Computed values

Task: estimate the PBE0-D3(BJ)/SMD//B3LYP-D4 result for Si-O bond cleavage of SiF$_{2}$-O in ring SiF$_{2}$O(SiH$_{2}$O) (strained-SiO$_{2}$ cluster model) by H2O with H$_{3}$PO$_{4}$ assistance, in aqueous solution (with 3 extra explicit water molecules and 1 M etchant, via an associative route other than the lowest route identified) (remark: this method missed its lab check; rough, as a constrained structure stands in for a saddle).
Answer: ΔG‡ at 25 °C (maximum rise in G from the reactants or any prior minimum) 26.0 kJ mol⁻¹